First-principles data

At the r²SCAN with HSE06 band edges level, Cl on O's site in Ag2Mo2O7 [P-1] (site 2i at 0.17 0.05 0.67, in equilibrium with the phases into which the crystal would decompose) shows a formation energy at the VBM for charge state +1 of -0.07 eV, a formation energy at the VBM for charge state 0 of 2.13 eV and a formation energy at the VBM for charge state -1 of 5.88 eV. According to hybrid DFT (HSE06), the (101) surface of reidite (ZrSiO4) [I41/a] (ending in O over Si, O, O and ZrO, from the bulk band edges) has an ionization potential (IP) of 9.19 eV. At the PBE0 level, the Cl–Ca complex (ClO–CaZr) in monoclinic zirconia (remark: the host may rearrange around Ca_Zr–Cl_O(+1); the host may rearrange around Ca_Zr(0)) shows an association energy ((Ca_Zr–Cl_O)^{•} from Ca_Zr^{×} + Cl_O^{•}, energy released on pairing) of 0.88 eV. At the r²SCAN with HSE06 band edges level, S incorporated on the N sublattice (SN) in Ba3P6O6N8 [P-3] (6g site at fractional coordinates 0.02, 0.33, 0.4, in equilibrium with the competing phases the host would decompose into) shows a formation energy with the Fermi level at midgap of 3.38 eV. According to DFT (r2SCAN), Sr16Cu8O23 (010) [P-1] (terminated by O (out of SrO), with Cu, Sr (out of SrO), O (out of SrO), O, Sr, O, Sr (out of SrO) and Cu beneath, from the bulk band edges) has an ionization potential (IP) of 4.22 eV. According to hybrid DFT (HSE06), interstitial La diffusion in zircon-type hafnium silicate (3+ charge state) (remark: this method missed its lab check) has a migration energy E_m parallel to [0 0 1] of 1.93 eV. At the r²SCAN+U level, åkermanite-type Ba2CoGe2O7 (110) (Ba-terminated, with 2 O beneath and, on the other side, GeO-terminated, with 2 O beneath) shows a surface energy γ̄ (mean of top and bottom surfaces) of 0.98 J/m2, an unoccupied surface-state position below the conduction band edge of 0.55 eV and a tensile surface stress averaged over both faces and all in-plane directions of -0.1 N/m. At the DD-RSH-CAM level, W incorporated on the Li sublattice (WLi) in LiNbO3-type lithium tantalate shows an ε(+4/+5) − E_v of 3.63 eV, an E_c − ε(+4/+5) of 3.06 eV, an ε(+3/+4) − E_v of 3.81 eV, an E_c − ε(+3/+4) of 2.87 eV, an ε(+2/+3) − E_v of 4.29 eV and an E_c − ε(+2/+3) of 2.39 eV.